Simulation summary

| formula | space group | theory | remark | result |
|---|---|---|---|---|
| hexagonal B2NP | P-6m2 | LDA | - | lowest optical phonon at the zone centre (negative if imaginary) -214.7 cm⁻¹ |
| Ag6GaBi | Pmm2 | SevenNet-0 (machine-learned potential) | without LO-TO splitting | highest zone-center phonon frequency 149 cm-1 |
| AlB5N6 | Cm | LDA | doubtful | mean electron effective mass 0.50 m_e |
| trigonal Ga2PAs | P3m1 | SevenNet-0 (machine-learned potential) | - | volume 22.2 Å³/atom |